| formula | system | functional | remark | Arrhenius activation energy of molecular desorption (250 °C) [eV] | log10 of the rate constant of molecular desorption in s⁻¹ (150 °C) | log10 of the rate constant of molecular desorption in s⁻¹ (250 °C) | log10 of the rate constant of molecular desorption in s⁻¹ (350 °C) | log10 of the rate constant of molecular desorption in s⁻¹ (450 °C) |
|---|---|---|---|---|---|---|---|---|
| amorphous SiO2 with 4.1 OH per 100 Å² of surface | butyltrihydroxysilane adsorbed, 1.45 nm² cell | transition-state theory on ωB97M-V//r2SCAN+rVV10 | not checked against measurements; one patch of a glass that a learned potential made; the slab has a lower form | 1.27 | 5.1 | 8.0 | 10.0 | 11.4 |